First-principles data

At the LAK level, hexagonal ScAuGe [#186] (remark: doubtful) shows a near-Fermi-level density of states (DOS, window half-width ≈ 0.2 eV) of 0.132 states/eV per atom.
At the DFT-PBE level, tetragonal Au2ClBr [#109] shows an a of 7.320 angstrom, a c-axis lattice parameter of 9.026 angstrom, a ρ of 6.995 g cm⁻³, a mean NN distance of 2.356 angstrom, a minimum first-shell coordination distance d_min of Br of 2.438 angstrom and a maximum first-shell bond length around bromine of 2.438 angstrom.
According to DFT-PBEsol, trigonal Al2ScN3 [#156] (+3% uniaxial strain along [1-100]) has a CBM effective mass of 0.81 m_e.
According to DFT-r2SCAN, a 2D sheet of HfZr3S8 has a harmonic mean of the directional hole effective masses of 0.279 m_e.
At the DFT-PBEsol level, trigonal Ge5C3 [#156] shows a ρ of 5.629 g cm⁻³, a mean NN distance of 2.035 angstrom, an a of 3.166 angstrom, a c-axis lattice parameter of 13.57 angstrom and an average nearest-neighbor distance at the 4-coordinate C site of 1.962 angstrom.
According to DFT-PBEsol, trigonal YScInN3 [#156] (-1% uniaxial strain along [0001]) has a CBM effective mass of 0.47 m_e.
According to PBE+D3(BJ), MoSeTe [P-3m1] has an a of 3.386 angstrom, a c-axis lattice parameter of 13.22 angstrom, a ρ of 7.652 g cm⁻³ and a mean NN distance of 2.597 angstrom.
According to DFT-PBEsol, a 2D sheet of HfZrS4 has an a of 3.623 angstrom, a unit-cell parameter b of 6.270 angstrom, a mean NN distance of 2.537 angstrom, a vertical height h between the lowest and highest atoms of 2.893 angstrom, a minimum first-shell coordination distance d_min of Zr of 2.548 angstrom and a maximum first-shell bond length around zirconium of 2.551 angstrom.